Calculated properties

* V5Te4 [C2/m], at 300 K: r²SCAN median heat-carrier speed in the least thermally conductive direction 1.5 km s⁻¹, median phonon scattering time for heat-carrying modes in the direction of poorest heat conduction 30 ps
* ErBi2O4Br [P4/mmm], holes: HSE06 thermoelectric power (TEP) at 900 K with doping of 1e+18 per cubic centimetre 724 uV/K, thermoelectric power (TEP) at 900 K with doping of 1e+19 per cubic centimetre 526 uV/K, thermoelectric power (TEP) at 900 K with doping of 1e+20 per cubic centimetre 330 uV/K, thermoelectric power (TEP) at 900 K with doping of 1e+21 per cubic centimetre 154 uV/K